Calculated properties

* VRuRhZn (F-43m, no. 216): hybrid DFT (HSE06) formation enthalpy -0.57 eV atom⁻¹
* YCoC2 (Amm2, no. 38): SCAN+rVV10 (remark: doubtful: it includes the strain energy of another functional's geometry) formation enthalpy -0.43 eV atom⁻¹
* ordered SnSe0.75Te0.25 (Cmmm, no. 65): DFT (r2SCAN) formation enthalpy -0.36 eV atom⁻¹
* Cu2PbTe3 (Imm2, no. 44): PBEsol+D3(BJ) (remark: doubtful: it includes the strain energy of another functional's geometry) formation enthalpy 0.10 eV atom⁻¹
* Ga6P5Sb (P3m1): TPSS formation enthalpy -0.31 eV atom⁻¹
* K4ICl7 (P1): PET-OMAD-S (machine-learned potential) formation enthalpy -1.30 eV atom⁻¹
* SrGeSn2O6 (Imm2, no. 44): DFT (r2SCAN) formation enthalpy -1.95 eV atom⁻¹
* CaMgPtGe2 (I-4m2, no. 119): DFT (r2SCAN) formation enthalpy -0.70 eV atom⁻¹
* NaSc2BiO6 (R3): optPBE-vdW formation enthalpy -2.53 eV atom⁻¹
* KBaSb (F-43m): r2SCAN-L formation enthalpy -0.93 eV atom⁻¹
* Al8NP7 (P-4m2): MS1 formation enthalpy -0.77 eV atom⁻¹
* AgZnAsS4 (I-4): BEEF-vdW formation enthalpy -0.30 eV atom⁻¹